Calculated properties

According to DFT-PBEsol, Na at the Ti position in baddeleyite titanium dioxide (substituted fraction x = 1/8) (remark: doubtful: the cell isn't fully relaxed) has a ΔE_sub of 10.2 eV.
At the rMS-RPBEl level, Co at the Ti position in H-phase Ti₂AlN (substituted fraction x = 1/16) (remark: doubtful: it includes the strain energy of another functional's geometry) shows a ΔE_sub of 2.5 eV.
According to DFT (LDA), Si at the Ga position (next to 4 N) in Ga₃N₂As (#186) (substituted fraction x = 1/24) (remark: doubtful: it includes the strain energy of another functional's geometry) has a ΔE_sub of 0.1 eV.
At the MS0 level, Mo at the Cd position in cinnabar-type cadmium telluride (substituted fraction x = 1/12) (remark: doubtful: it includes the strain energy of another functional's geometry) shows a ΔE_sub of 2.7 eV.
According to DFT-PBEsol, Na substituting for Li in Cs2LiPO4 (Cmc21) (1 in 4) has a ΔE_sub of 0.9 eV.
According to WC, Au at the Ni position in MgNiSi (#129) (substituted fraction x = 1/8) (remark: doubtful: it includes the strain energy of another functional's geometry) has a ΔE_sub of 1.0 eV.
According to DFT-PBEsol, Ge at the Cu position in chalcopyrite copper gallium telluride (substituted fraction x = 1/16) (remark: doubtful) has a ΔE_sub of 1.8 eV.
According to DFT-r2SCAN, Zr at the vanadium position in NaCaVO₄ (#63) (substituted fraction x = 1/4) (remark: doubtful) has a ΔE_sub of 1.9 eV.